Computed values

With HSE06 hybrid DFT, we obtain for the (11-20) facet of Ru2NiCu5 (space group P3m1) (5.1 Å film) a work function φ of 4.25 eV.
Calculations on neutral Al on the Ga site (site 1 of 2) in In4Ga2AlP7 (space group R3m) (42-atom cell, from the pure elements) with OFR2 (remark: doubtful: it includes the strain energy of another functional's geometry) yield an E_form of -0.44 eV.
With HISS, we obtain for HgZnSeTe (space group P-4m2) a computed largest energy gap near the Fermi level of 1.041 eV and a computed highest occupied to lowest unoccupied eigenvalue gap of 1.041 eV.
Calculations on the (11-20) facet of Au2SnBi (space group P-6m2) (4.5 Å film) with r²SCAN+SOC (remark: doubtful: it includes the strain energy of another functional's geometry) yield an E_surf of 0.44 J/m^2.
With HSE06 hybrid DFT, we obtain for Fe substituting for Ir in ZrIrP (space group P31m) (1 in 9) (remark: doubtful) a substitution energy of 0.49 eV.
Calculations on manganese(II) hexafluorotitanate (MnTiF6) (space group Fm-3m) with r2SCAN meta-GGA yield an enthalpy of formation of -3.42 eV atom⁻¹.
With optB88-vdW, we obtain for a neutral C self-interstitial in Ta2Nb4C3N3 (space group P-3m1) (48-atom cell, from the pure elements) (remark: doubtful: it includes the strain energy of another functional's geometry) an E_form of 4.54 eV.
Calculations on a N atom occupying a C lattice site in H3Sn2PCO3Cl2 (space group P-1) (1 in 4) with r²SCAN+rVV10 yield a substitution energy of 1.24 eV.